PET-OMat-S (machine-learned potential) run on Ga2PAs (No. 164) finished: formation energy = 0.02 eV/atom
r2SCAN run on MgCdB4 (Fmmm) finished: formation energy = 0.17 eV/atom